[DD-PBE0 on HSE06 geometries] magnesium oxide (MgO) [Fm-3m, cubic], (Na_Mg + Na_Mg) complex, charge -1, spin 1/2, about C2v symmetry, nucleus: Mg with 6 O at 2.09 to 2.11 Å, 3.43 Å from the atom with the most spin, mean of 2 alike (remark: HSE06, which gave the structure, may spread the hole too far): quadrupole coupling eQVzz/h of ²⁵Mg = 0.73 MHz, net spin on the atom (in its Voronoi cell) = -0.002 electrons